DFT results

Calculations on MgLaSi2 (I41/amd) (geometry optimized at the r²SCAN level) with LAK yield a ballistic conductance per unit area across the (001) plane of 0.129 ×10¹⁵ S/m², a ballistic conductance per unit area across the (100) plane of 0.248 ×10¹⁵ S/m², a ballistic conductance per unit area across the (110) plane of 0.249 ×10¹⁵ S/m², a ballistic conductance per unit area across the (101) plane of 0.248 ×10¹⁵ S/m² and a ballistic conductance per unit area across the (111) plane of 0.249 ×10¹⁵ S/m².
Calculations on W (Im-3m) (r2SCAN structure) with r²SCAN+SOC yield a ballistic conductance per unit area across the (001) plane of 0.764 ×10¹⁵ S/m², a ballistic conductance per unit area across the (110) plane of 0.695 ×10¹⁵ S/m² and a ballistic conductance per unit area across the (111) plane of 0.734 ×10¹⁵ S/m².
With PBEsol, we obtain for B20 AlPd (remark: not checked against measurements) a ballistic conductance per unit area across the (001) plane of 0.400 ×10¹⁵ S/m², a ballistic conductance per unit area across the (110) plane of 0.389 ×10¹⁵ S/m², a ballistic conductance per unit area across the (111) plane of 0.402 ×10¹⁵ S/m² and an average Sharvin conductance per unit area over all plane orientations of 0.398 ×10¹⁵ S/m².
Calculations on Rh9Y4Si5 (R-3m) (geometry optimized at the r²SCAN level) with PBEsol yield a ballistic conductance per unit area across the (0001) plane of 0.531 ×10¹⁵ S/m², a ballistic conductance per unit area across the (10-10) plane of 0.285 ×10¹⁵ S/m², a ballistic conductance per unit area across the (11-20) plane of 0.285 ×10¹⁵ S/m² and a ballistic conductance per unit area across the (10-11) plane of 0.290 ×10¹⁵ S/m².
With r²SCAN+SOC, we obtain for CuNi2Ti (Pmmn) (with b the longer of the a and b axes) (remark: not checked against measurements) a ballistic conductance per unit area across the (111) plane of 0.630 ×10¹⁵ S/m² and an average Sharvin conductance per unit area over all plane orientations of 0.635 ×10¹⁵ S/m².
Calculations on NiNbAs2 (Pnma) (relaxed using the r2SCAN functional, b the shortest axis and c the longest) with PBEsol yield a ballistic conductance per unit area across the (001) plane of 0.264 ×10¹⁵ S/m², a ballistic conductance per unit area across the (100) plane of 0.318 ×10¹⁵ S/m², a ballistic conductance per unit area across the (010) plane of 0.341 ×10¹⁵ S/m², a ballistic conductance per unit area across the (110) plane of 0.333 ×10¹⁵ S/m², a ballistic conductance per unit area across the (101) plane of 0.313 ×10¹⁵ S/m² and a ballistic conductance per unit area across the (011) plane of 0.337 ×10¹⁵ S/m².
With HSE06, we obtain for Rh2P (Fm-3m) (r2SCAN structure) a ballistic conductance per unit area across the (001) plane of 0.794 ×10¹⁵ S/m², a ballistic conductance per unit area across the (110) plane of 0.765 ×10¹⁵ S/m² and a ballistic conductance per unit area across the (111) plane of 0.778 ×10¹⁵ S/m².
With r2SCAN, we obtain for BaZn5 (Cmcm) (r2SCAN structure, axes c < b < a) a ballistic conductance per unit area across the (001) plane of 0.444 ×10¹⁵ S/m², a ballistic conductance per unit area across the (100) plane of 0.326 ×10¹⁵ S/m², a ballistic conductance per unit area across the (010) plane of 0.376 ×10¹⁵ S/m², a ballistic conductance per unit area across the (110) plane of 0.356 ×10¹⁵ S/m², a ballistic conductance per unit area across the (101) plane of 0.429 ×10¹⁵ S/m² and a ballistic conductance per unit area across the (011) plane of 0.428 ×10¹⁵ S/m².
Calculations on CuZrSi (Pnma) (relaxed using the r2SCAN functional, b the shortest axis and c the longest) with PBEsol yield a ballistic conductance per unit area across the (111) plane of 0.368 ×10¹⁵ S/m².
Calculations on LaAu (Cmcm) (r2SCAN structure, axes a < c < b) with r2SCAN yield a ballistic conductance per unit area across the (001) plane of 0.434 ×10¹⁵ S/m², a ballistic conductance per unit area across the (100) plane of 0.461 ×10¹⁵ S/m², a ballistic conductance per unit area across the (010) plane of 0.437 ×10¹⁵ S/m², a ballistic conductance per unit area across the (110) plane of 0.473 ×10¹⁵ S/m², a ballistic conductance per unit area across the (101) plane of 0.488 ×10¹⁵ S/m² and a ballistic conductance per unit area across the (011) plane of 0.432 ×10¹⁵ S/m².
With HSE06, we obtain for CrB-type AlZr (remark: not checked against measurements) a ballistic conductance per unit area across the (001) plane of 0.399 ×10¹⁵ S/m², a ballistic conductance per unit area across the (100) plane of 0.808 ×10¹⁵ S/m², a ballistic conductance per unit area across the (010) plane of 0.386 ×10¹⁵ S/m², a ballistic conductance per unit area across the (110) plane of 0.784 ×10¹⁵ S/m², a ballistic conductance per unit area across the (101) plane of 0.708 ×10¹⁵ S/m² and a ballistic conductance per unit area across the (011) plane of 0.399 ×10¹⁵ S/m².
With HSE06, we obtain for NiAs-type ScTe (P63/mmc) (r2SCAN structure) (remark: without dispersion, so weakly bound layers or chains may lie too far apart) a ballistic conductance per unit area across the (0001) plane of 0.503 ×10¹⁵ S/m², a ballistic conductance per unit area across the (10-10) plane of 0.273 ×10¹⁵ S/m², a ballistic conductance per unit area across the (11-20) plane of 0.288 ×10¹⁵ S/m² and a ballistic conductance per unit area across the (10-11) plane of 0.340 ×10¹⁵ S/m².
With r²SCAN+SOC, we obtain for diniobium carbide (Nb2C) (Pnma) (r2SCAN-relaxed structure, b < c < a) a ballistic conductance per unit area across the (001) plane of 0.206 ×10¹⁵ S/m², a ballistic conductance per unit area across the (100) plane of 0.164 ×10¹⁵ S/m², a ballistic conductance per unit area across the (010) plane of 0.165 ×10¹⁵ S/m², a ballistic conductance per unit area across the (110) plane of 0.165 ×10¹⁵ S/m², a ballistic conductance per unit area across the (101) plane of 0.201 ×10¹⁵ S/m² and a ballistic conductance per unit area across the (011) plane of 0.179 ×10¹⁵ S/m².
Calculations on RhMoP (Pnma) (relaxed using the r2SCAN functional, b the shortest axis and c the longest) with r2SCAN yield a ballistic conductance per unit area across the (111) plane of 0.313 ×10¹⁵ S/m².
Calculations on TlMgY (P-62m) (geometry optimized at the r²SCAN level) with PBEsol yield a ballistic conductance per unit area across the (0001) plane of 0.102 ×10¹⁵ S/m², a ballistic conductance per unit area across the (10-10) plane of 0.0536 ×10¹⁵ S/m², a ballistic conductance per unit area across the (11-20) plane of 0.0533 ×10¹⁵ S/m² and a ballistic conductance per unit area across the (10-11) plane of 0.0914 ×10¹⁵ S/m².
With HSE06, we obtain for CrB-type calcium monosilicide (Cmcm) (r2SCAN cell and atomic positions, with b > a > c) a ballistic conductance per unit area across the (001) plane of 0.278 ×10¹⁵ S/m², a ballistic conductance per unit area across the (100) plane of 0.222 ×10¹⁵ S/m², a ballistic conductance per unit area across the (010) plane of 0.155 ×10¹⁵ S/m², a ballistic conductance per unit area across the (110) plane of 0.221 ×10¹⁵ S/m², a ballistic conductance per unit area across the (101) plane of 0.262 ×10¹⁵ S/m² and a ballistic conductance per unit area across the (011) plane of 0.267 ×10¹⁵ S/m².